Compound & Symmetry & Functional & Remark & Result \\
\hline
Hg$_{7}$CdGa$_{16}$O$_{32}$ & P$\bar{4}$3m & r²SCAN+rVV10 & - & volume 12 Å³ per atom \\
interface between Sr and InAs(110) & - & DFT-r2SCAN & - & interface energy -3.03 J/m² \\
cubic ZnS(110) covered by cubic Laves phase NdMg$_{2}$(110) & - & r²SCAN+rVV10 & - & shortest distance across 2.46 Å; interface dipole -1.31 eV \\
M-GdNbO$_{4}$(110)/cubic CdTe(110) interface & - & r²SCAN+rVV10 with HSE06 band edges & 4f levels left out & valence offset (film less substrate) -1.90 eV; conduction offset (film less substrate) 2.00 eV \\
cubic GaP(110)/rhombohedral RbDyO$_{2}$(10$\bar{1}$4) interface & - & r²SCAN+rVV10 with HSE06 band edges & 4f levels left out & valence offset (film less substrate) 2.23 eV; conduction offset (film less substrate) -0.591 eV \\
interface between ErAs and Cd$_{2}$SeTe(110) & - & DFT-r2SCAN & - & interface energy -0.147 J/m² \\
Sr$_{2}$BeSi$_{2}$O$_{7}$ & P$\bar{4}$2$_{1}$m & DFT-r2SCAN & - & net moment 0.0 μB per atom \\
TiN(001)/rock salt-type LiF(001) interface & - & r²SCAN+rVV10 & - & spacing 2.22 Å \\
cubic LaAlO$_{3}$(110) covered by trigonal La$_{2}$O$_{3}$(0001) & - & r²SCAN+rVV10 & - & work of separation 1.65 J/m²; shortest distance across 1.86 Å; interface dipole -0.859 eV \\
zircon-type CaCrO$_{4}$(110) covered by monoclinic La$_{2}$Si$_{2}$O$_{7}$(001) & - & r²SCAN+rVV10 & - & work of separation 0.810 J/m²; shortest distance across 2.24 Å; interface dipole -0.652 eV \\
rhombohedral InGaZnO$_{4}$(11$\bar{2}$0) covered by tetragonal V$_{3}$B$_{2}$(100) & - & r²SCAN+rVV10 & this method failed a lab check: work of separation & work of separation 3.41 J/m² \\
interface between Ta and BeTe(001) & - & DFT-r2SCAN & - & interface energy 1.14 J/m² \\
HfSiO$_{4}$–LaTa interface & - & DFT-r2SCAN & a learned potential made the glass; this method failed a lab check: effective work function on HfO₂ & effective work function 3.74 eV \\
SrTaN$_{2}$ & R$\bar{3}$m & DFT-r2SCAN & - & density 9.35 g/cm³; energy above competing phases 144 meV/atom; cohesive energy 6.05 eV/atom; states at Fermi level 0.34 per eV per atom \\
R-3m PtCoO2(0001) on P6/mmm LaZn5(0001), fit 2 & - & r²SCAN+rVV10 & - & work of separation 5.56 J/m²; shortest distance across 2.54 Å; contact potential 0.939 eV \\
AlP/Al$_{0.5}$Ga$_{0.5}$As$_{0.6875}$Sb$_{0.3125}$ heterojunction on GaAs(001) & - & HSE06+SOC & - & electron barrier from the first layer into the second 0.667 eV; hole barrier from the first layer into the second -1.20 eV; calculated first layer's gap 1.89 eV; calculated second layer's gap 1.36 eV \\